Compound; Space group; Functional; Result
SrRh2O4; Pnma; DFT (r2SCAN); "linear pressure coefficient of E_g 10.2 meV/GPa; calculated derivative of the band gap with respect to ln V -1.94 eV; calculated slope of the minimum direct gap vs. ln(V/V_0) -1.97 eV; bulk modulus of elasticity 190 GPa"
Sr4SnN4; P-1; DFT (r2SCAN); "linear pressure coefficient of E_g 18.9 meV/GPa; calculated derivative of the band gap with respect to ln V -1.39 eV; calculated slope of the minimum direct gap vs. ln(V/V_0) -1.52 eV; bulk modulus of elasticity 73.6 GPa"
LiVO2; C2/m; r2SCAN+U; "linear pressure coefficient of E_g -8.5 meV/GPa; calculated derivative of the band gap with respect to ln V 1.08 eV; calculated slope of the minimum direct gap vs. ln(V/V_0) 1.05 eV; d ln M/d ln V 0.28; bulk modulus of elasticity 127 GPa"
NiMnV4O12; C2; r2SCAN+U; "linear pressure coefficient of E_g -71.5 meV/GPa; calculated derivative of the band gap with respect to ln V 4.41 eV; calculated slope of the minimum direct gap vs. ln(V/V_0) 5.09 eV; d ln M/d ln V -0.09; bulk modulus of elasticity 61.6 GPa"
CoAuS2; P6_3/mmc; DFT (r2SCAN); "linear pressure coefficient of E_g -11.4 meV/GPa; calculated derivative of the band gap with respect to ln V 1.25 eV; calculated slope of the minimum direct gap vs. ln(V/V_0) 0.32 eV; bulk modulus of elasticity 109 GPa"
Cs2Zr(BO3)2; R-3m; r2SCAN+rVV10; "linear pressure coefficient of E_g -13.3 meV/GPa; calculated derivative of the band gap with respect to ln V 0.50 eV; calculated slope of the minimum direct gap vs. ln(V/V_0) 0.50 eV; bulk modulus of elasticity 37.3 GPa"
Ag2Mo3O10; C2/m; DFT (r2SCAN); "linear pressure coefficient of E_g -34.5 meV/GPa; calculated derivative of the band gap with respect to ln V 1.83 eV; calculated slope of the minimum direct gap vs. ln(V/V_0) 1.61 eV; bulk modulus of elasticity 53.1 GPa"
CdZnSe2; Cm; r2SCAN+rVV10; "linear pressure coefficient of E_g 47.5 meV/GPa; calculated derivative of the band gap with respect to ln V -2.87 eV; calculated slope of the minimum direct gap vs. ln(V/V_0) -2.87 eV; bulk modulus of elasticity 60.4 GPa"
Li2C2N8·2H2O; P-1; r2SCAN+rVV10; "linear pressure coefficient of E_g -16.0 meV/GPa; calculated derivative of the band gap with respect to ln V 0.42 eV; calculated slope of the minimum direct gap vs. ln(V/V_0) -0.59 eV; bulk modulus of elasticity 26.5 GPa"
CaY2RhO6; P2_1/c; DFT (r2SCAN); "linear pressure coefficient of E_g -17.8 meV/GPa; calculated derivative of the band gap with respect to ln V 2.65 eV; calculated slope of the minimum direct gap vs. ln(V/V_0) 1.50 eV; d ln M/d ln V 0.12; bulk modulus of elasticity 148 GPa"
NaVO2(IO3)2·H2O; P21; r2SCAN+rVV10; "linear pressure coefficient of E_g -52.3 meV/GPa; calculated derivative of the band gap with respect to ln V 1.69 eV; calculated slope of the minimum direct gap vs. ln(V/V_0) 1.20 eV; bulk modulus of elasticity 32.3 GPa"
Sr4HfP4; P-43n; r2SCAN+rVV10; "linear pressure coefficient of E_g -27.0 meV/GPa; calculated derivative of the band gap with respect to ln V 1.36 eV; calculated slope of the minimum direct gap vs. ln(V/V_0) 1.36 eV; bulk modulus of elasticity 50.5 GPa"
Cu2ZnSiTe2S2; Fmm2; DFT (r2SCAN); "linear pressure coefficient of E_g 15.4 meV/GPa; calculated derivative of the band gap with respect to ln V -1.02 eV; calculated slope of the minimum direct gap vs. ln(V/V_0) -1.02 eV; bulk modulus of elasticity 66.6 GPa"
TaCoGe; F-43m; DFT (r2SCAN); "linear pressure coefficient of E_g 4.4 meV/GPa; calculated derivative of the band gap with respect to ln V -0.91 eV; calculated slope of the minimum direct gap vs. ln(V/V_0) -0.91 eV; bulk modulus of elasticity 206 GPa"
SrNi(CO3)2; R-3; r2SCAN+U; "linear pressure coefficient of E_g 23.7 meV/GPa; calculated derivative of the band gap with respect to ln V -2.20 eV; calculated slope of the minimum direct gap vs. ln(V/V_0) -2.26 eV; d ln M/d ln V 0.00; bulk modulus of elasticity 93.2 GPa"
Ba3Ca3Mo2N8; P2_12_12_1; DFT (r2SCAN); "linear pressure coefficient of E_g 23.6 meV/GPa; calculated derivative of the band gap with respect to ln V -1.60 eV; calculated slope of the minimum direct gap vs. ln(V/V_0) -1.61 eV; bulk modulus of elasticity 67.6 GPa"